Compound  Space group  System  Theory  Seebeck coefficient at room temperature and a carrier concentration of 1e+18 cm⁻³ [μV/K]  Seebeck coefficient at room temperature and a carrier concentration of 1e+19 cm⁻³ [μV/K]  Seebeck coefficient at room temperature and a carrier concentration of 1e+20 cm⁻³ [μV/K]  Seebeck coefficient at room temperature and a carrier concentration of 1e+21 cm⁻³ [μV/K]
Al2Se5  C2/m  free holes  r2SCAN + spin-orbit coupling  492  297  132  56